Calculated properties

Crystal  Space group  Theory  Remark  Enthalpy of mixing ΔH_mix from the P63mc end members CdO and CdS [meV atom⁻¹]
Cd6S5O  R3, No. 146  HSE06  -  26.95
Cd6SO5  R3, No. 146  optB88-vdW  doubtful: it includes the strain energy of another functional's geometry  22.38